First-principles data

Compound  Symmetry  Case  Functional  Remark  Result
F/Si(100) at a coverage of 13.5 atoms/nm² (starting from the clean p(2×2) buckled-dimer surface)  -  one impact of a neutral 25 eV Ar atom, incident along the normal, aimed at a point 0.1 Å from the highest Si atom, on a line that passes 1.30 Å from F 0.8 Å above the top and 1.50 Å from F 0.6 Å above the top, slab at 0 K, at the moment of the greatest force on the projectile  RPBE on r2SCAN geometries  not checked against measurements; one trajectory, not a mean  potential energy change ΔE_pot from the resting slab and far-off projectile 13.52 eV
short-circuited Ru(0001)/wurtzite GaN(0001)/Ru(0001) capacitor  -  8 cation planes thick, hcp Ru strained to fit the film, abrupt single-domain model  RPBE on r2SCAN+rVV10 geometries  not checked against measurements  electric field across the film thickness (negative when opposing the polarisation) 2.9 MV/cm
step Si(NH₂)₃(N(SiH₃)₂) + H₂O₂ → Si(NH₂)₃(OOH) + SiH₃(NHSiH₃) in aqueous medium  -  1 mol dm⁻³ in pure water, undissociated forms, no explicit solvent  LC-ωPBE-D3(BJ)/SMD//B3LYP-D4  checked against only a few measurements  free-energy change ΔG from reactants to products at 25 °C -17.4 kJ mol⁻¹
gas-phase reaction YBr3 + H2O → YBr2(OH) + HBr  -  -  ωB97M-V//PBE0-D3(BJ)  not checked against measurements  ΔH_rxn at 298 K 34.0 kJ mol⁻¹; Δ_rG (298 K, 1 bar) 31 kJ mol⁻¹; Δ_rG (500 K, 1 bar) 28 kJ mol⁻¹; Δ_rG (700 K, 1 bar) 24 kJ mol⁻¹
initially bare (110) surface of rutile TiO₂ after exchanging 3.5 oxygen atoms per square nanometer for 2 fluorine atoms apiece  -  removal of one surface atom as TiF4(g), surface unit cell of 1.15 nm²  r2SCAN+rVV10  not checked against measurements; an upper bound; sensitive to the slab's thickness  lowest removal energy found among the sites, with any ligands supplied by the surface 4.17 eV
Ge + Ba system (two neutral atoms in free space)  -  lowest electronic state found, classical scattering, repulsive part of the potential, vs. center-of-mass energy  scalar-relativistic LDA  not checked against measurements  cross section for momentum transfer at an energy of 100 eV 5.03 Å²; cross section for momentum transfer at an energy of 300 eV 3.10 Å²; cross section for momentum transfer at an energy of 1000 eV 1.71 Å²; cross section for momentum transfer at an energy of 3000 eV 0.898 Å²
the gas-phase protolysis SiH(CH3)3 + CH3OH → Si(CH3)3(OCH3) + H2  -  -  r2SCAN-D4//ωB97X-D3(BJ)  the same calculation in ωB97M-V missed its lab check on activation energies  ΔH‡ (298 K, singlet path, vs. separated reactants) 126.4 kJ mol⁻¹
Hf₀.₅Zr₀.₅O₂ (monoclinic, P21/c)  -  +3% biaxial strain relative to the polar phase's (111) plane, lowest-energy orientation for this phase, one Hf₁₆Zr₁₆O₆₄ SQS cell  r2SCAN+rVV10  -  mean Z* of Hf 5.20 e; mean Z* of Zr 5.27 e; mean Z* of O -2.62 e
Pca2₁ ZrO₂ with In on 3.12% and Ta on 3.12% of the cation sites  -  0 GPa, one Zr₃₀InTaO₆₄ quasirandom supercell, spatially uniform +P to −P switching, tetragonal pathway  LDA  the same calculation in r2SCAN+rVV10 missed its lab check; real films switch at far lower fields  intrinsic E_c from the steepest slope of the path (forward) 10.9 MV/cm; intrinsic coercive field for backward switching, from the steepest slope of the energy path 11.2 MV/cm
+2 charge state of a peroxide created by self-trapping of holes in a-Ga-Zn-O (Ga-to-Zn ratio of 5 to 1)  -  on atoms within a few Å of an O site at the top of the valence band, originally bonded to Ga at 1.86 Å, Zn at 1.96 Å, Zn at 1.97 Å, Ga at 2.14 Å, Fermi level at the conduction band minimum, against the perfect film  DD-PBE0  a learned potential made the glass; not checked against measurements, and a related check on crystals missed; one site in one model  defect formation energy E^f[X^q] for q = +2 5.98 eV
flake-C10 adsorbed on Rh(211)  -  flake-C10: two fused rings of six bare carbon atoms  rev-vdW-DF2  -  shortest C-Rh distance (adsorbate C, surface Rh) 1.95 angstrom; longest intra-adsorbate C-C bond length 1.47 angstrom
Si_B–V_N complex in free-standing monolayer h-BN  -  -  dielectric-dependent range-separated hybrid r2SCAN  a charge is only barely stable; such values missed their lab check  trap level E_t − E_v (2+/+) 0.05 eV; CTL (+2/+1) w.r.t. vacuum -7.80 eV
gas-phase dissociation InMe2(SiCl3)⁻ → InMe(SiCl3) + CH3⁻  -  -  ωB97M-V//ωB97X-D3(BJ)  not checked against measurements  0 K dissociation energy 3.95 eV
one Ru adatom on surface-alloyed W(110) (top-layer atomic ratio Ru:W = 1:3)  -  -  RPBE  not checked against measurements; the added element's arrangement is assumed  adatom migration barrier for hopping in the most favourable direction 0.993 eV
amorphous In-Zn-O with In:Zn = 1:3  -  In atom (bonded to 5 O; to 6 O without the defect; 2.82 Å from the defect) at an O vacancy (charge 0; the missing O was bonded to 2 In and 2 Zn; nearest metals Zn at 1.6 Å, Zn at 1.8 Å, In at 1.9 Å, In at 2.8 Å and Zn at 2.9 Å)  r2SCAN  such values missed their lab check, which had only other elements; a learned potential made the glass  nuclear quadrupole interaction constant C_Q(¹¹⁵In) -222 MHz; η_Q 0.62
amorphous In-Ga-Zn-O (In:Ga:Zn = 1:2:1)  -  O atom (neighbours Ga at 1.85 Å (which has 4 O), Zn at 1.91 Å (4 O), In at 2.15 Å (6 O)), sample 1, generated by quenching, no defect introduced, smeared by 1 eV, energy axis anchored to the peak position measured for ZnO  r2SCAN with half a core hole  not checked against measurements; a learned potential made the glass  oxygen K-edge photoabsorption cross section at peak 1 of 3 1.11 Mb; oxygen K-edge photoabsorption cross section at peak 2 of 3 1.19 Mb; absolute height of the 3rd of 3 oxygen K-edge absorption peaks 0.47 Mb
180° domain boundary on (314̄0) in wurtzite ZnSe  -  an IDB* broken by a kink at every 3.5 cells, which steps forward by shifting these kinks along  r2SCAN+rVV10  not checked against measurements; small changes of the gap are unreliable  computed energy band gap (of a single domain, on the supercell's k-mesh) 1.9 eV; computed energy band gap (with the walls, on the supercell's k-mesh) 2.0 eV; VBM shift relative to a single domain -0.01 eV; CBM shift with respect to the single domain 0.03 eV
Rb + Bi system (two neutral atoms in free space)  -  lowest electronic state found, classical scattering, repulsive part of the potential, vs. center-of-mass energy  scalar-relativistic ωB97M-V  not checked against measurements  cross section for momentum transfer at an energy of 100 eV 5.89 Å²; cross section for momentum transfer at an energy of 300 eV 3.66 Å²; cross section for momentum transfer at an energy of 1000 eV 2.05 Å²; cross section for momentum transfer at an energy of 3000 eV 1.11 Å²
monoclinic HfO2  P21/c  Co on Hf's site, charge -1, spin 2, about C1 symmetry, nucleus: O with 3 Hf at 2.12 to 2.21 Å and 1 Co at 2.26 Å, 2.26 Å from the atom with the most spin  DD-PBE0 on HSE06 geometries  -  ¹⁷O A_iso -8.51 MHz; anisotropic ¹⁷O hyperfine coupling constant b (A∥ = a + 2b) -2.82 MHz; ¹⁷O C_Q -1.13 MHz; Voronoi spin population of the atom 0.056 electrons
hexagonal Ru (ruthenium)  P6₃/mmc, #194  under (0001)[11̄00] shear, all other stress components relaxed  PBEsol  not checked against measurements  γ_eng at τ_peak 12.2 %
amorphous In-Ga-Zn oxide (In:Ga:Zn = 1:1:2)  -  O atom (bonded to 3 In and 1 Zn at 1.97 to 2.31 Å), defect-free, quenched sample 5  r2SCAN  such values missed their lab check; a learned potential made the glass  C_Q(¹⁷O) -2.18 MHz; η_Q 0.40
wurtzite aluminum nitride  -  O at an interstitial site (Oᵢ), charge -1, spin 1/2, about Cs symmetry, nucleus: Al with 1 O at 1.73 Å and 3 N at 1.88 Å, 3.14 Å from the atom with the most spin  DD-PBE0 on HSE06 geometries  this charge is never the stable one  ²⁷Al quadrupolar coupling constant 11.0 MHz; Voronoi spin population of the atom 0.000 electrons
amorphous In-Zn-O with In:Zn = 1:1  -  O atom (bonded to 4 In at 2.11 to 2.27 Å), sample 4, generated by quenching, no defect introduced  LAK on r2SCAN geometries  such values missed their lab check; a learned potential made the glass  C_Q(¹⁷O) 0.94 MHz
rutile SnO2  P42/mnm  N on O's site next to a vacancy of O, charge +2, spin 1/2, about C2v symmetry  r2SCAN on HSE06 geometries  -  integrated spin density summed over all N sites 0.92 electrons; integrated spin density summed over all O sites 0.11 electrons; integrated spin density summed over all Sn sites -0.03 electrons